DFT results

Calculations on the reactant complex of the gas-phase protonolysis Ni(acac)2 + CH3CH(CH3)OH → Ni(CH3CH(CH3)O)(acac) + Hacac (triplet; Hacac: acetylacetone (enol), acac: acetylacetonate) with ωB97M-V//ωB97X-D3(BJ) (ωB97X-V for some structures) (remark: not checked against measurements; a ground state's spin is unsure) yield a ΔH(298 K) relative to separated reactants of -67.2 kJ mol⁻¹.

Calculations on the pre-reactive complex for gas-phase ligand exchange between YCl3 and SiH(CH3)3 to form YHCl2 and SiCl(CH3)3 (multiplicity: singlet) with PBE0-D3(BJ)//ωB97X-D3(BJ) (remark: not checked against measurements) yield a ΔH(298 K) relative to separated reactants of -67.4 kJ mol⁻¹.

With ωB97M-V//ωB97X-D3(BJ), we obtain for the pre-reactive complex for the protonolysis reaction Ga(CH3)F2 + HF → GaF3 + CH4 in the gas phase (multiplicity: singlet) (remark: not checked against measurements) a ΔH(298 K) relative to separated reactants of -47.2 kJ mol⁻¹.

With PW6B95-D3(BJ)//ωB97X-D3(BJ), we obtain for the reactant complex of the gas-phase abstraction In(CH3)3 + F → In(CH2)(CH3)2 + HF (doublet) (remark: not checked against measurements) a ΔH(298 K) relative to separated reactants of -265.3 kJ mol⁻¹.

Calculations on an intermediate of the gas-phase reaction Al(CH3CH(CH3)O)(CH3)2 + Si(OH)3(Si(OH)3) → Al(CH3CH(CH3)O)(Si(OH)3)(CH3) + Si(OH)3(CH3) (singlet, whose only reacting bonds are the old Si-Si and the new Si-C; second reactant: a molecular model of an oxygen vacancy, which is an Si-Si bond; surface modeled: silica) with PW6B95-D3(BJ)//ωB97X-D3(BJ) (remark: not checked against measurements) yield a ΔH(298 K) relative to separated reactants of -127.6 kJ mol⁻¹.

With ωB97M-V//ωB97X-D3(BJ), we obtain for the reactant complex of the gas-phase oxidative addition Cu(acac) + CH3CH2I → Cu(C2H5)(acac)I (singlet; acac: acetylacetonate) (remark: not checked against measurements) a ΔH(298 K) relative to separated reactants of -87.4 kJ mol⁻¹.

Calculations on the reactant complex of the gas-phase reaction Mo(cyclo[CH2CHCHCHCHCHCH])(CO)2 + Si(OH)(CH3)(OSiH3)2 → MoH(cyclo[CH2CHCHCHCHCHCH])(OSi(CH3)(OSiH3)2)(CO)2 (singlet; second reactant: a molecular model of a silanol beside a methyl; surface modeled: a low-k organosilicate) with PBE0-D3(BJ)//ωB97X-D3(BJ) (remark: not checked against measurements) yield a ΔH(298 K) relative to separated reactants of -138.5 kJ mol⁻¹.

With PW6B95-D3(BJ)//ωB97X-D3(BJ), we obtain for the product complex of the gas-phase protolysis NbCp(CO)4 + HCl → NbCl(CO)4 + CpH (multiplicity: singlet) (remark: not checked against measurements) a ΔH(298 K) relative to separated reactants of 75.0 kJ mol⁻¹.

Calculations on the reactant complex of the gas-phase protolysis NiCl2 + CH3SH → Ni(CH3S)Cl + HCl (triplet) with PW6B95-D3(BJ)//ωB97X-D3(BJ) (remark: not checked against measurements) yield a ΔH(298 K) relative to separated reactants of -90.9 kJ mol⁻¹.

With ωB97M-V//ωB97X-D3(BJ), we obtain for the product complex for the gas-phase ligand-exchange reaction CoCl2 + Zn(C2H5)2 → Co(C2H5)Cl + Zn(C2H5)Cl (quartet state) (remark: not checked against measurements) a ΔH(298 K) relative to separated reactants of -115.5 kJ mol⁻¹.

Calculations on an intermediate minimum on the potential energy surface for the gas-phase ligand exchange Sn(C2H5)Cl + Zn(C2H5)2 → Sn(C2H5)2 + Zn(C2H5)Cl (off-path singlet with both the original and the newly formed bonds) with r²SCAN-D4//ωB97X-D3(BJ) (remark: not checked against measurements) yield a ΔH(298 K) relative to separated reactants of -67.3 kJ mol⁻¹.

With PW6B95-D3(BJ)//ωB97X-D3(BJ), we obtain for the product complex of the gas-phase protolysis MnCp2 + CH3SH → Mn(CH3S)Cp + CpH (sextet) (remark: not checked against measurements; a ground state's spin is unsure) a ΔH(298 K) relative to separated reactants of -9.0 kJ mol⁻¹.